Computed values

DFT (LDA) run on barium diselenite [No. 15], isolated sheet, layer number N = 1 finished: ionization potential = 6.57 eV
MACE-MPA-0 (machine-learned potential) run on Y2Pt3CuGe4 [No. 115], neutral Y monovacancy (V_Y), 30-atom host supercell, chemical potentials taken from the elemental phases finished: E_f = 3.81 eV
DFT-r2SCAN run on magnesium acetylide [No. 136], Fe substitutional on Mg (Fe_Mg), 1/16 substitution finished: unit cell dimension a = 3.926 Å, unit-cell parameter c = 4.859 Å, average distance from the impurity site to the 2 nearest atoms = 1.976 Å, ΔV_atom/V_atom = -2.040 %
DFT-PBEsol run on Ag3Cu4 [No. 166] finished: V/N = 13.8 Å3/atom
DFT-r2SCAN run on 2H-ScCuO2 [P63/mmc], S substituting for O, 1 in 16 finished: calculated largest Eg near the Fermi energy = 2.089 eV, calculated occupied-unoccupied gap = 2.089 eV; vs expt.: undoped ScCuO2 (phase not stated): optical gap = 3.3 eV
DFT-HSE06 run on yttrium disulfide [No. 14], (001) surface plane, 3.9 Å slab finished: ionization potential = 6.94 eV
DFT-PBEsol run on V2MoGe6 [No. 21], (001) surface plane, 19.7 Å slab finished: mean NN distance = 2.552 Å, extent of the slab's atomic coordinates along the surface normal = 17.89 Å, minimum atomic pair distance r_min = 2.468 Å
r2SCAN+D3(BJ) run on magnesium hafnate [No. 148], (10-11) surface plane, 8.7 Å slab finished: E_surf = 1.91 J/m^2
DFT-PBEsol run on Co2CuPtNi3 [No. 2] finished: N(E) within ~0.4 eV of EF = 1.181 states/eV per atom, spin polarisation in the vicinity of the Fermi level = -58.04 %, maximum local spin moment = 1.772 μB, excess enthalpy over a mechanical mixture of C2/m Co2Pt2Ni3 and C2/m Co2Cu2Ni3 = -3.014 meV atom⁻¹
LAK run on lutetium oxybromide, Te substitutional on Br (Te_Br) in a sheet, 12.5% Te substitution (remark: doubtful) finished: WF = 5.76 eV
DFT-HSE06 run on Ca2Ni [Cmcm], (001) surface, 9.9 Å film (remark: doubtful: it includes the strain energy of another functional's geometry) finished: E_surf = 0.63 J/m^2
DFT-HSE06 run on silver dicyanamide [No. 62], Se substitutional on C (Se_C) (site 2 of 2), 1/16 substitution finished: calculated occupied-unoccupied gap = 2.163 eV
HISS run on hP12-tungsten diboride [No. 194], Ta substitutional on W (Ta_W), 1/16 substitution finished: N(E) within ~0.4 eV of EF = 0.206 states/eV per atom
DFT-r2SCAN run on Ca3Pt6B2Si [C2/m], neutral Ca vacancy (16-fold site), 36-atom cell finished: average nearest-neighbor outward relaxation at the defect site = -0.032 Å, maximum host-atom displacement Δr_max = 0.369 Å
PBEsol+SOC run on U4Re7Si6 [Im-3m], neutral U vacancy, 34-atom cell finished: N(E) within ~0.4 eV of EF = 0.916 states/eV per atom
DFT-PBEsol run on Tl2WBr6 [I4/m], (101) surface, 17.6 Å film finished: WF = 4.59 eV
DFT-PBEsol run on ScPd2In7 [No. 139], (100) surface plane, 4.5 Å slab finished: E_surf = 0.95 J/m^2
DFT-PBEsol run on Mg5NiO6 [C2/m] finished: maximum local spin moment = 1.523 μB
LAK run on Al3PAsSb [No. 20], neutral P self-interstitial (P_i), 24-atom simulation cell finished: calculated largest Eg near the Fermi energy = 0.220 eV, calculated occupied-unoccupied gap = 0.000 eV
r2SCAN+SOC run on HfZr5In6 [No. 71] finished: N(E) within ~0.4 eV of EF = 0.600 states/eV per atom
DFT-r2SCAN run on YTi2Rh2 [I4/mmm], neutral H interstitial, 25-atom cell finished: N(E) within ~0.4 eV of EF = 0.832 states/eV per atom
DFT-HSE06 run on K2Li2SSe [No. 99], neutral Li monovacancy (V_Li), 24-atom host supercell, chemical potentials taken from the elemental phases (remark: doubtful: it includes the strain energy of another functional's geometry) finished: E_f = 3.47 eV
r2SCAN+SOC run on RuRh2Pt [No. 119], (100) surface plane, 9.5 Å slab finished: E_surf = 2.69 J/m^2
DFT-PBEsol run on Rh4Ni [R-3m] (remark: without LO-TO splitting) finished: highest phonon wavenumber at q = 0 (without LO–TO splitting) = 272 1/cm